BEEF-vdW on rev-vdW-DF2 geometries run on pristine NiAl(110), ordered monolayer of the alkyne C20H38 (R-C≡CH → RCC* + ½ H2, R = octadecyl), coverage 3.46 molecules nm⁻², 2 per surface cell (remark: this kind of calculation missed its lab check; such changes were mostly too negative) finished: change in work function on coating = -1.45 eV
rev-vdW-DF2 run on bare wurtzite ZnO(10-10), ordered monolayer of C6H6O (R-OH → RO* + H*, R = phenyl, H* on a surface anion), 3.98 molecules per nm², 2 per cell (remark: this kind of calculation missed its lab check; such changes were mostly too negative) finished: change in work function on coating (the step in the vacuum level, with no band bending) = -0.12 eV
BEEF-vdW on rev-vdW-DF2 geometries run on clean Rh(111) single-crystal surface, ordered monolayer of the phosphonic acid C11H23O3P (R-PO(OH)2 → RPO3H* + ½ H2, R = undec-10-enyl), coverage 3.22 molecules nm⁻², 1 per surface cell (remark: this kind of calculation missed its lab check; such changes were mostly too negative) finished: change in work function on coating = -0.95 eV
BEEF-vdW on rev-vdW-DF2 geometries run on alpha-phase Al2O3 with a clean exposed (1-102) plane, ordered monolayer of the sulfonic acid C18H38O3S (R-SO3H → RSO3* + H*, R = octadecyl, H* on a surface anion), coverage 2.74 molecules nm⁻², 2 per surface cell (remark: this kind of calculation missed its lab check; such changes were mostly too negative) finished: change in work function on coating (the step in the vacuum level, with no band bending) = -0.75 eV
optB88-vdW on rev-vdW-DF2 geometries run on pristine GaN(10-10), ordered monolayer of the carboxylic acid C5H10O2 (R-COOH → RCOO* + H*, R = butyl, H* on a surface anion), coverage 4.06 molecules nm⁻², 2 per surface cell (remark: this kind of calculation missed its lab check; such changes were mostly too negative) finished: change in work function on coating (the step in the vacuum level, with no band bending) = -0.92 eV
rev-vdW-DF2 run on α-quartz SiO2(10-10) with 7.6 vicinal silanols per nm², ordered monolayer of the aminosilane C22H49NSi (O-H* + R-SiMe2(NMe2) → O-SiMe2R* + HNMe2, R = octadecyl), coverage 2.55 molecules nm⁻², 2 per surface cell (remark: this kind of calculation missed its lab check; such changes were mostly too negative) finished: change in work function on coating (the step in the vacuum level, with no band bending) = -1.18 eV
optB88-vdW on rev-vdW-DF2 geometries run on pristine RuO2(110), ordered monolayer of the phosphonic acid C6H7O3P (R-PO(OH)2 → RPO3H* + H*, R = phenyl, H* on a surface anion), coverage 5.1 molecules nm⁻², 2 per surface cell (remark: this kind of calculation missed its lab check; r2SCAN+rVV10's magnetism here may be an artefact; such changes were mostly too negative; noisy by about 0.05 eV; not every molecule is bonded to the surface; protons moved, so the layer isn't quite the equation's product; without spin, though the layer may be magnetic) finished: change in work function on coating = -1.20 eV
optB88-vdW on rev-vdW-DF2 geometries run on rutile GeO2, clean (110) surface, ordered monolayer of the amine C6H7N (R-NH2 → RNH2*, R = phenyl), coverage 3.74 molecules nm⁻², 2 per surface cell (remark: this kind of calculation missed its lab check; sensitive to the slab's thickness; such changes were mostly too negative; not every molecule is bonded to the surface) finished: change in work function on coating (the step in the vacuum level, with no band bending) = -2.86 eV
r2SCAN+rVV10 on rev-vdW-DF2 geometries run on bare tetragonal SrTiO3(001), SrO-ended, ordered monolayer of the thiol C8H18S (R-SH → RS* + H*, R = octyl, H* on a surface anion), coverage 3.3 molecules nm⁻², 1 per surface cell (remark: this kind of calculation missed its lab check; such changes were mostly too negative) finished: change in work function on coating (the step in the vacuum level, with no band bending) = 2.59 eV
r2SCAN+rVV10 on rev-vdW-DF2 geometries run on pristine RuAl(110), ordered monolayer of the thiol C6HF5S (R-SH → RS* + ½ H2, R = pentafluorophenyl), coverage 3.99 molecules nm⁻², 2 per surface cell (remark: this kind of calculation missed its lab check; r2SCAN+rVV10's magnetism here may be an artefact; such changes were mostly too negative; a packing with broken molecules is lower, so the layer may not last) finished: change in work function on coating = 0.26 eV
BEEF-vdW on rev-vdW-DF2 geometries run on clean Cu(110) single-crystal surface, ordered monolayer of the phosphonic acid C8H19O3P (R-PO(OH)2 → RPO3H* + ½ H2, R = octyl), coverage 3.72 molecules nm⁻², 1 per surface cell (remark: this kind of calculation missed its lab check; such changes were mostly too negative; a thicker slab binds a little more weakly) finished: change in work function on coating = -0.53 eV
r2SCAN+rVV10 on rev-vdW-DF2 geometries run on clean (001) surface of monoclinic HfO2, ordered monolayer of the phosphonic acid C6H2F5O3P (R-PO(OH)2 → RPO3H* + H*, R = pentafluorophenyl, H* on a surface anion), coverage 1.9 molecules nm⁻², 1 per surface cell (remark: this kind of calculation missed its lab check; such changes were mostly too negative; the surface may rebuild to a lower form; protons moved, so the layer isn't quite the equation's product; includes a rearrangement of the surface; the reference surface relaxed to a lower form) finished: change in work function on coating (the step in the vacuum level, with no band bending) = -1.23 eV